Computed values

RPBE + defect scattering theory run on Zr4Al3 in P6/mmm, hexagonal (remark: not checked against measurements) finished: residual resistivity per at.% excess Zr in the dilute limit, with Zr_Al antisite defects = 54.9 μΩ·cm, residual resistivity per at.% of excess Al, dilute limit, Al antisites on the 2d Zr site = 20.3 μΩ·cm